Task: estimate the GGA-PBEsol result for MnNi3Al2 (space group P4/mmm).
Answer: magnetic moment 0.70 μB/atom

Q: What does PBE+D3(BJ) give for tetragonal rutile tin dioxide (under +0.75% shear between [100] and [001])?
A: The energy relative to the unstrained cell is 0.173 meV/atom and the shear stress is 0.577 GPa.

Q: What does HSE give for rhombohedral Co3InSnS2 (space group R-3m) ((11-20)-plane biaxial strain: +1.5%)?
A: The theoretical smallest direct gap is 1.083 eV.

Task: estimate the r²SCAN result for rhombohedral RuPt (space group R-3m) ((0001)-plane biaxial strain: +0.5%).
Answer: lattice constant a 2.749 Å, lattice constant c 13.31 Å, density 16.93 g/cm³, mean distance to the nearest neighbour 2.728 Å, shortest distance from Pt to its first shell of neighbours 2.728 Å and longest distance from Pt to its first shell of neighbours 2.749 Å

Task: estimate the GGA-PBEsol result for PbSrZr2O6 (space group Fm-3m) (remark: doubtful).
Answer: hole mass (harmonic mean over directions) 1.476 m_e

Q: What does PET-OMat-S (machine-learned potential) give for tetragonal Ir2Cu (space group I4/mcm)?
A: The shear modulus (Hill average) is 47.74 GPa, the Young's modulus (Hill average) is 134.4 GPa, the elastic constant C11 is 289.9 GPa, the elastic constant C12 is 216.9 GPa, the elastic constant C13 is 200.0 GPa and the elastic constant C33 is 392.4 GPa.

Task: estimate the GGA-PBEsol result for trigonal PbZnSSe (space group P3m1).
Answer: electron effective mass 0.40 m_e

Q: What does r²SCAN give for orthorhombic Al2GaAs3 (space group Imm2)?
A: The volume is 22.8 Å³/atom.